DFT results

DFT-PBE gives Ge2HfSnO6 (P4/mmm) a D_calc of 6.574 g/cm^3, a mean NN distance of 2.197 angstrom, an a-axis lattice constant of 4.095 angstrom, a unit-cell parameter c of 8.111 angstrom and a Ge-site bond length averaged over the 12 nearest neighbours of 2.886 angstrom.